First-principles data

With scalar-relativistic PBE0, we obtain for the Br–Ag pair (neutral atoms, isolated) (lowest electronic state found, relative to the separate atoms) (remark: not checked against measurements) a pair interaction energy at an interatomic distance of 2.2 Å of -2.606 eV.